DFT results

Calculations on H_i in a-In-Ge-O (In:Ge = 5:1) (q = -1, hydroxyl site: O coordinated by In (2.19 Å), In (2.28 Å), In (2.28 Å), next O 1.6 Å away from H) with DFT-r2SCAN (remark: a learned potential made the glass; this method's wavenumbers just missed their lab check) yield a harmonic wavenumber of the O–H stretching mode of 3055 1/cm, an O-H bond length of 0.997 Å and a QTAIM charge of H of 0.62 e.
Calculations on interstitial H in amorphous In-Y oxide (In:Y = 5:1) (charge +1, as a hydroxyl whose O is bonded to In at 2.19 Å, In at 2.22 Å, In at 2.24 Å, with the next O 1.55 Å from H) with DFT-r2SCAN (remark: a learned potential made the glass; this method's wavenumbers just missed their lab check) yield a harmonic wavenumber of the O–H stretching mode of 2710 1/cm, an O-H bond length of 1.015 Å and a QTAIM charge of H of 0.61 e.
Calculations on H_i in a-In-W-O (In:W = 5:1) (q = -1, hydroxyl site: O coordinated by In (2.15 Å), In (2.40 Å), In (2.62 Å), next O 2.08 Å away from H) with DFT-r2SCAN (remark: a learned potential made the glass; this method's wavenumbers just missed their lab check) yield a harmonic wavenumber of the O–H stretching mode of 3680 1/cm, an O-H bond length of 0.968 Å and a QTAIM charge of H of 0.57 e.
Calculations on H_i in a-Sn-Zn-O (Sn:Zn = 2:1) (+1 charge state, hydroxyl O coordinated to Zn (1.98 Å), Sn (2.04 Å) and Zn (2.47 Å), H 1.65 Å from its second-nearest O) with DFT-r2SCAN (remark: a learned potential made the glass; this method's wavenumbers just missed their lab check) yield a harmonic wavenumber of the O–H stretching mode of 3000 1/cm, an O-H bond length of 1.001 Å and a QTAIM charge of H of 0.63 e.
With DFT-r2SCAN, we obtain for H_i in a-In-Hf-O (In:Hf = 5:1) (+1 charge state, Hf–OH–In hydroxyl, d(Hf–O) = 2.10 Å, d(In–O) = 2.10 Å, d(H···O) = 1.95 Å to the next O) (remark: a learned potential made the glass; this method's wavenumbers just missed their lab check) a harmonic wavenumber of the O–H stretching mode of 3542 1/cm, an O-H bond length of 0.973 Å and a QTAIM charge of H of 0.59 e.
Calculations on interstitial H in amorphous In-Si-Zn oxide (In:Si:Zn = 3:1:2) (charge +1, as a hydroxyl whose O is bonded to Zn at 1.90 Å, In at 2.09 Å, with the next O 1.73 Å from H) with DFT-r2SCAN (remark: a learned potential made the glass; this method's wavenumbers just missed their lab check) yield a harmonic wavenumber of the O–H stretching mode of 3436 1/cm, an O-H bond length of 0.978 Å and a QTAIM charge of H of 0.61 e.
Calculations on H interstitial in amorphous SnO2 (charge +1, hydroxyl O bonded to Sn at 1.99 and 2.06 Å, next O at 1.35 Å from H) with DFT-r2SCAN (remark: a learned potential made the glass; this method's wavenumbers just missed their lab check) yield a harmonic wavenumber of the O–H stretching mode of 1926 1/cm, an O-H bond length of 1.065 Å and a QTAIM charge of H of 0.65 e.
With DFT-r2SCAN, we obtain for an O vacancy with added H near the interface of amorphous HfO2 on amorphous InGa3Zn2O8 (2.0 Å into the amorphous HfO2 from interface 1) (remark: one site in one model; the passivant doesn't stay bonded at the defect; its depth differs with its charge; this method missed its lab check) a harmonic O-H stretch frequency at charge +3 of 3719 1/cm, an anharmonic O-H stretch LVM frequency, charge state +3 of 3541 1/cm, a harmonic O–deuterium stretch wavenumber, q = +3 of 2708 1/cm and an anharmonic ν(O-D), q = +3 of 2613 1/cm.